Simulation summary

Formula; Symmetry; System; Theory; Remark; E_f [eV]
Sc2YN3; P-3m1; neutral missing scandium atom (site 2 of 3), 36-atom cell, from the pure elements; optB86b-vdW; doubtful: it includes the strain energy of another functional's geometry; 9.83